DFT results

compound, space group, system, theory, atomic volume [A^3/atom]
ScSbSeTe2, R3m, -1% biaxial strain parallel to (0001), PBE+D3(BJ), 27.4
ordered AlSe0.5S0.5, R3m, -, PBE+D3, 23.5